Simulation summary

Calculations on hexagonal BaF$_2$ [P$\bar{6}$2m] with r2SCAN yield a formation energy of -4.2 eV per atom. As measured, BaF2 (Fm-3m) has a formation enthalpy of -287 kcal/mol (298 K).

With r2SCAN, we obtain for MoN [Cmce] a formation energy of -0.5 eV per atom. Measurements on MoN (phase not stated) find a formation enthalpy of -70 kJ/mol, or -0.363 eV/atom.

Calculations on monoclinic NbSe$_3$Br [C2/m] with r2SCAN+rVV10 yield a formation energy of -0.7 eV per atom.

Calculations on rhombohedral CePt$_8$ [R$\bar{3}$m] with r2SCAN yield a formation energy of -0.4 eV per atom.

With r2SCAN, we obtain for RbNi12Be8CdAs4 [Pmmm] a formation energy of -0.4 eV per atom.

With r2SCAN, we obtain for CdSc5N5 [P4/mmm] a formation energy of -1.9 eV per atom.

With r2SCAN+rVV10, we obtain for SrSn2Se5 [Cmcm] a formation energy of -0.9 eV per atom.

Calculations on hexagonal Al$_5$O$_8$ [P6$_3$mc] with r2SCAN yield a formation energy of -3.1 eV per atom.